{"formula": "3R-NbS2", "sg": "R3m", "case": "sheet, 1 layer", "xc": "RPBE", "work function [eV]": 5.98}
{"formula": "CsFe2As2", "sg": "I4/mmm, #139", "case": "(101)-oriented surface, d_slab = 3.6 Å", "xc": "PBE", "net moment [μB per atom]": 0.87}
{"formula": "In2GaAlN4", "sg": "P3m1, #156", "case": "(11-20)-oriented surface, d_slab = 6.7 Å", "xc": "PET-OMat-S (machine-learned potential)", "surface energy [J/m²]": 1.27}
{"formula": "WMo3S4Te4", "sg": "P3m1, #156", "case": "Re_Mo center (site 1 of 3), substitution level 1/9", "xc": "rVV10", "lattice constant a [Å]": 3.404, "lattice constant c [Å]": 26.57, "mean distance from the doped site to its 6 nearest neighbours [Å]": 2.586, "change in volume per atom [%]": -0.076}
{"formula": "ordered NiGa0.5Al0.5", "sg": "Fm-3m, #225", "case": "(110)-oriented surface, d_slab = 8.1 Å", "xc": "r2SCAN", "work function [eV]": 4.82}
{"formula": "SnAsSe3", "sg": "R-3, #148", "case": "isolated sheet, 2 monolayers", "xc": "HSE06@PBE", "calculated smallest direct gap [eV]": 1.053}
{"formula": "FeTaO4", "sg": "C2/m, #12", "xc": "PBE", "largest spin moment on one atom [μB]": 4.012, "expt.": "FeTaO4 (P42/mnm): ordered moment 2.96 μB (for Fe, 77 K)"}
{"formula": "LiGaS2", "sg": "Pmn21", "xc": "LDA", "remark": "doubtful: it includes the strain energy of another functional's geometry", "energy of formation [eV per atom]": -1.05}
{"formula": "Ca4OF6", "sg": "P42/nmc, #137", "xc": "SevenNet-0 (machine-learned potential)", "energy of formation [eV per atom]": -3.72}
{"formula": "Bi2Sb4Te9", "case": "neutral Sb-on-Te antisite (site 3 of 9) in a sheet, 30-atom cell", "xc": "r2SCAN", "height between the outermost atoms [Å]": 7.494, "mean outward shift of the defect site's first shell of neighbours [Å]": -0.073, "largest shift of a host atom [Å]": 0.125}
{"formula": "Li4BaN2", "sg": "I41/amd", "case": "(110) surface, 5.4 Å film", "xc": "PBEsol", "mean distance to the nearest neighbour [Å]": 1.996, "distance between the film's outermost nuclei [Å]": 5.415, "shortest distance between two atoms [Å]": 1.814}
{"formula": "MgZrTiO5", "sg": "Amm2, #38", "xc": "PBEsol", "calculated band gap [eV]": 3.04}
{"formula": "Mo3WSe2Te6", "sg": "Pmm2, #25", "xc": "HSE06@PBE", "calculated band gap [eV]": 1.07}
{"formula": "InAl2Se2S", "case": "sheet", "xc": "r2SCAN", "remark": "doubtful", "ionization potential [eV]": 5.99}
{"formula": "Al2CoCu", "sg": "P4/mmm, #123", "case": "Mn_Al center, dopant: Mn, 25%", "xc": "PBEsol", "density of states within about 0.4 eV of the Fermi level [states/eV per atom]": 0.467, "spin polarisation near the Fermi level [%]": 7.69, "net spin moment of the cell [μB]": 4.636, "largest spin moment on one atom [μB]": 3.039}
{"formula": "pyrite-type RuO2", "xc": "PBEsol", "density of states within about 0.4 eV of the Fermi level [states/eV per atom]": 0.486}
{"formula": "K2PtBr4", "sg": "P4/mmm, #123", "case": "Pt_Br⁰ center, +2.4% biaxial strain in the (001) plane of the ordered structure, 28-atom supercell, referenced to the pure elements", "xc": "PBE", "defect formation energy [eV]": 4.65}
{"formula": "ordered Ge0.3Si0.7", "sg": "Cm, #8", "case": "As_Si center (site 5 of 7), substitution level 1/21", "xc": "PET-OMat-S (machine-learned potential)", "substitution energy [eV]": 0.37}
{"formula": "sudburyite (PdSb)", "case": "(11-20)-oriented surface, d_slab = 8.1 Å", "xc": "optB88-vdW", "work function [eV]": 4.77}
{"formula": "C4Si", "sg": "R-3m, #166", "case": "(10-11)-oriented surface, d_slab = 9.5 Å", "xc": "HSE06", "work function [eV]": 5.11}
{"formula": "ordered CrI0.5Br2.5", "case": "isolated sheet", "xc": "vdW-DF2", "remark": "doubtful: it includes the strain energy of another functional's geometry", "energy of mixing from CrI3 and CrBr3 as such sheets [meV/atom]": 3.581}
{"formula": "ordered Zr0.25Ti0.75N", "sg": "Pm-3m, #221", "case": "V_N⁰ center (next to 6 Ti), 32-atom host supercell", "xc": "AM05", "density of states within about 0.4 eV of the Fermi level [states/eV per atom]": 0.396}
{"formula": "corundum-type In2O3", "sg": "R-3c, #167", "case": "(0001)-oriented surface, d_slab = 9.7 Å", "xc": "AM05", "electron affinity [eV]": 5.00, "expt.": "In2O3 (Ia-3): electron affinity 4.5 eV"}
{"formula": "AlGa5N6", "sg": "P31m, #157", "xc": "MACE-MPA-0 (machine-learned potential)", "bulk modulus [GPa]": 158}
{"formula": "ordered PbS0.75Se0.25", "sg": "R-3m, #166", "case": "Au_Pb center (next to 6 S), dopant: Au, 6.25%", "xc": "PBEsol", "lattice constant a [Å]": 4.168, "lattice constant c [Å]": 41.11, "mean distance from the doped site to its 6 nearest neighbours [Å]": 2.849, "change in volume per atom [%]": -1.596}
{"formula": "β-MgCl2", "sg": "P-3m1", "case": "sheet, 1 layer", "xc": "PBE+D3(BJ)", "cleavage energy [J/m²]": 0.20}
{"formula": "ordered Sc0.5In0.5N", "sg": "R-3m, #166", "xc": "PBE", "calculated smallest direct gap [eV]": 2.307}
{"formula": "MgSnSb2", "sg": "R3m, #160", "case": "Cu_i⁰ center, 28-atom host supercell", "xc": "LDA", "density of states within about 0.4 eV of the Fermi level [states/eV per atom]": 0.229}
{"formula": "Ta2C", "sg": "Fd-3m", "case": "(001) surface, 8.8 Å film", "xc": "LDA", "density of states within about 0.2 eV of the Fermi level [states/eV per atom]": 0.691}
{"formula": "Ga3P2N", "sg": "Cmc21", "xc": "PBEsol", "shear modulus (Hill average) [GPa]": 63.45, "Young's modulus (Hill average) [GPa]": 159.5, "energy of mixing from GaN and GaP in the P63mc structure [meV/atom]": 87.16, "Poisson's ratio (Hill average)": 0.257, "Vickers hardness (empirical estimate) [GPa]": 9.582, "longitudinal speed of sound in a polycrystal [km/s]": 6.399}
{"formula": "MoSeTe", "sg": "C2/m, #12", "case": "isolated sheet, 2 monolayers", "xc": "PBE+D3(BJ)", "mean distance to the nearest neighbour [Å]": 2.591, "height between the outermost atoms [Å]": 10.38, "mean spacing of the layers [Å]": 6.705}
{"formula": "SnGe4SiN8", "sg": "Pm, #6", "case": "H_i⁰ center, relative to the pure elements, supercell of 28 atoms", "xc": "PET-OMAD-S (machine-learned potential)", "defect formation energy [eV]": -0.10}